First-principles data

Compound  Space group  System  Theory  Mean density of states in a window of roughly ±0.2 eV centred on EF [states/eV per atom]  Elastic strain energy [meV/atom]  Uniaxial stress (tension positive) [GPa]
hexagonal intermetallic ZrAuAl  P63/mmc  ε = +3% along [11-20], all other strain components zero  HSEsol  0.532  13.62  7.436